Simulation summary

Y2ScInN4 (I-4m2), (100) surface, 9.6 Å film | LDA (remark: doubtful: it includes the strain energy of another functional's geometry) | specific surface energy 1.17 J/m^2
ordered GaTe0.5Se0.25S0.25 (P3m1) | PET-OMat-S+D3(BJ) (machine-learned potential) | mean atomic volume 26.4 Å^3/atom
(001) Ir surface, 11.5 Å thick film | PBE (remark: doubtful: it includes the strain energy of another functional's geometry) | specific surface energy 2.89 J/m^2
(100) ScNbSi2 surface (Pmn21), 3.7 Å thick film | PBE | E_vac − E_CBM 4.07 eV
NbW2ReS8 (Pmm2), neutral O at an interstitial site, 24-atom supercell, elemental reference states | LDA (remark: doubtful: it includes the strain energy of another functional's geometry) | defect formation enthalpy ΔH_f 0.14 eV
(010) YTaSi2 surface (Pmc21), 5.3 Å thick film | PBEsol | vacuum work function 3.47 eV
1T-TiSe2 (P-3m1), ultrathin sheet, 2-layer | LDA | vacuum work function 5.63 eV
(11-20) ZnSiP2 surface (R3m), 5.7 Å thick film | PET-MAD-S 1.6 (machine-learned potential) | specific surface energy 0.81 J/m^2
(110) HgTe surface (F-43m), 13.8 Å thick film | HSE06 | E_vac − E_VBM 5.30 eV [experimental value: HgTe (F-43m): ionisation energy 5.5 eV (photoelectric threshold)]
(11-20) ordered In0.4Al0.6P0.8As0.2 surface (R3m), 4.0 Å thick film | LDA | E_vac − E_CBM 3.75 eV
Ta6C5Si, (100) slab, parent-cubic {110} orientation, thickness of about 10 Å, with replacement of the outermost tantalum by molybdenum | PBE | electronic DOS in a window of about ±0.2 eV centered on the Fermi energy 0.375 states/eV per atom
ScHfCo2 (Fm-3m), (110) surface, 4.4 Å film | PBE | vacuum work function 3.67 eV
ordered Ni3Ge0.5Si0.5 (P4/mmm), neutral Ge vacancy, simulation box of 32 atoms | PBEsol | average nearest-neighbor outward relaxation at the defect site -0.021 angstrom | maximum host-atom displacement 0.053 angstrom
ordered SrHf0.25Ti0.25Zr0.5O3 (P4/m) | PBEsol (remark: doubtful: the cell and its end members may not have kept one structure) | Sr2HfZrO6–Sr2TiZrO6 mixing energy (P4/mcc endmembers as reference) 0.250 meV atom⁻¹
ordered Hf0.5Ti0.5O2 (P-421m) | PBEsol | calculated direct band gap 2.442 eV
B2 ScCu (Pm-3m), (110) surface, 13.8 Å film | SevenNet-l3i5 (machine-learned potential) | specific surface energy 0.91 J/m^2
Sn3Si (P-4m2) | HSE06 | calculated energy gap 0.00 eV
CaN2 (I4/mmm), neutral H at an interstitial site, simulation box of 24 atoms | PBE+D4 | electronic DOS in a window of about ±0.4 eV centered on the Fermi energy 0.447 states/eV per atom
(010) marcasite-type OsP2 surface (Pnnm), 8.8 Å thick film | r²SCAN | avg. NN distance r_NN 2.248 angstrom | height difference between the highest and lowest nuclei in the film 7.505 angstrom | shortest interatomic distance 2.211 angstrom
(100) PdNiGeSi surface (Pmn21), 5.0 Å thick film | PBE | specific surface energy 1.18 J/m^2
HfScW2VMo (Cm) | PET-MAD-S 1.6 (machine-learned potential) | E_f -0.07 eV atom⁻¹
Ge4BiSb3Se10 (Pm) | PBEsol | Ge2Sb2Se5–Ge2Bi2Se5 mixing energy (Cm endmembers as reference) 1.453 meV atom⁻¹
anhydrite (CaSO4) (Cmcm), (001) surface, 3.5 Å film | r²SCAN | E_vac − E_CBM 1.53 eV
(110) Pb2SnSe2Te surface (I4/mmm), 12.2 Å thick film | LDA | E_vac − E_VBM 4.15 eV